Q: What does DFT (PBEsol) give for Sc2TeS in R3m (+2% biaxial strain in the (10-10) plane)?
A: The strain energy is 8.710 meV per atom and the average in-plane normal stress (+ tensile, − compressive) is 3.405 GPa.

Q: What does DFT-LDA give for HfAuCuIn in F4̄3m (fixed HfPdCuIn cell)?
A: The density of states within about 0.2 eV of the Fermi energy is 0.316 states/eV per atom.

Q: What does r²SCAN+rVV10 give for RhPdAs in P4/nmm?
A: The density of states within about 0.2 eV of the Fermi energy is 0.145 states/eV per atom.

Task: estimate the HSE12s result for Fe₂Pt₃Pd₇ in C2/m.
Answer: calculated E_g 0.00 eV

Task: estimate the r²SCAN-L result for moly disulfide in R3̄m (fixed NbS₂ cell).
Answer: calculated E_g 0.00 eV

Task: estimate the vdW-DF result for MoCu₃RuNi₃ in Amm2.
Answer: net spin moment 0.16 μ_B/atom

Task: estimate the mBEEF result for strontium tungsten oxide in P2/c (+3% axial strain along [001] at fixed cross-section).
Answer: calculated E_g 3.48 eV

Task: estimate the SevenNet-l3i5 (machine-learned potential) result for BaPbIrGe₂ in I4mm.
Answer: C44 18.22 GPa, Voigt-Reuss-Hill Poisson ratio ν_VRH 0.364, longitudinal wave velocity of the polycrystalline aggregate 3.252 km s⁻¹, transverse acoustic velocity v_T in polycrystalline form 1.505 km s⁻¹ and Debye temperature from elastic constants 173.7 K

Task: estimate the TM result for calcium dioxide in C2/c.
Answer: calculated E_g 3.46 eV

Q: What does DFT (PBEsol) give for Cs₃InF₄ in R3m?
A: The atomic volume is 25.8 Å^3/atom.

Q: What does DFT (PBEsol) give for K₂LiCrH₆ in P3̄m1?
A: The conduction-band effective mass is 1.53 m_0.

Task: estimate the AK13 result for Li₂MnSiSe₄ in I4̄2m.
Answer: net spin moment 0.62 μ_B/atom

Q: What does AM05 give for Ni5AuIn2 in I4/mmm?
A: The density of states within about 0.2 eV of the Fermi energy is 0.951 states/eV per atom and the maximum local spin moment is 0.115 μ_B.

Q: What does PBEsol+DMFT give for Hf₃TiBi₂As₂ in P6̄m2?
A: The largest long-lived d-shell local moment in the paramagnetic state is 0.131 μ_B, the highest instantaneous on-site magnetic moment of the d electrons is 1.663 μ_B and the quasiparticle mass enhancement 1/Z is 1.100.

Q: What does DFT (PBEsol) give for Pb₃Si₃N₈ in P6̄ (remark: without LO-TO splitting)?
A: The highest optical phonon frequency at Γ is 901 cm⁻¹.

Task: estimate the SCAN0 result for AgAlGeS4 in I-4 (+2% uniaxial strain along [001], other dimensions held).
Answer: calculated direct gap E_g,dir 4.259 eV and median photon energy of the optical transitions 7.840 eV

Q: What does MS2 give for Ti₃Sn in Pm3̄m (remark: doubtful)?
A: The mean Fermi velocity ⟨v_F⟩ is 1.875 10⁵ m/s.

Q: What does vdW-DF2 give for TaTiVZrS8 in P2/m?
A: The density of states within about 0.4 eV of the Fermi energy is 0.359 states/eV per atom, the spin polarization ratio near the Fermi energy is 50.00 % and the maximum local spin moment is 1.680 μ_B.

Q: What does DFT (r2SCAN) give for Cu₂HgTiS₄ in I4̄2m (+0.75% strain applied along the [100] axis)?
A: The atomic volume is 20.2 Å^3/atom.

Q: What does rMS-RPBEl give for BaAs₃ in P2₁/c (remark: doubtful)?
A: The hole effective mass (harmonic mean over directions) is 0.969 m_0.

Q: What does B3LYP give for La₂LuAlO₆ in I4/m?
A: The calculated E_g is 5.18 eV.

Q: What does PBEsol+DMFT give for Mn₇Ga₂O₆ in C2/m?
A: The largest long-lived d-shell local moment in the paramagnetic state is 4.662 μ_B and the highest instantaneous on-site magnetic moment of the d electrons is 4.702 μ_B.

Q: What does MACE-MPA-0 (machine-learned potential) give for Pb₃Cd₃SeTe₅ in Cm (remark: without LO-TO splitting)?
A: The highest optical phonon frequency at Γ is 149 cm⁻¹.

Q: What does DFT (r2SCAN) give for Mg₂AgAlSe₄ in I4̄2m?
A: The conduction-band effective mass is 0.19 m_0.

Task: estimate the hybrid DFT (HSE06) result for ZrTiSn₂Se₂ in P4mm.
Answer: density of states within about 0.2 eV of the Fermi energy 0.219 states/eV per atom

Task: estimate the DFT (PBEsol) result for FrK2Au3Sb2 in R-3m (on the lattice of FrK2Ag3Sb2).
Answer: calculated E_g 0.78 eV

Q: What does PET-OMat-S (machine-learned potential) give for NbRuCo₂ in Amm2?
A: The bulk modulus K is 223 GPa.

Q: What does GW (G0W0@PBE) give for calcium dicarbide in P1̄?
A: The calculated E_g is 3.17 eV.

Task: estimate the DFT (PBEsol) result for NbW₇ in P4/mmm.
Answer: atomic volume 15.9 Å^3/atom

Task: estimate the PBEsol+SOC result for CsMnSb in P4/nmm.
Answer: calculated E_g 0.52 eV

Task: estimate the DFT (PBEsol) result for ZrScCu in P4/nmm (fixed ZrTiCu cell).
Answer: density of states within about 0.2 eV of the Fermi energy 1.142 states/eV per atom

Task: estimate the DD-r²SCANH result for Cd₃ZnTe₄ in P4̄3m.
Answer: calculated E_g 1.88 eV